DFT results

When Ni_Zn (site 2 of 2) in MgZn4O5 (Immm, No. 71) (sublattice concentration 1/20) is calculated with DFT-HSE06, the length of lattice vector a is 3.012 angstrom, the cell parameter along the b axis is 4.256 angstrom, the cell parameter along the c axis is 15.04 angstrom, the ⟨d⟩ from the doped site to its 6 NNs is 2.115 angstrom and the relative change in mean atomic volume is -0.270 %.
We ran DFT-PBEsol on Fe_Pt in C15 EuPt2 (sublattice concentration 1/16) and found that its length of lattice vector a is 7.647 angstrom, its ⟨d⟩ from the doped site to its 6 NNs is 2.595 angstrom and its relative change in mean atomic volume is -0.744 %.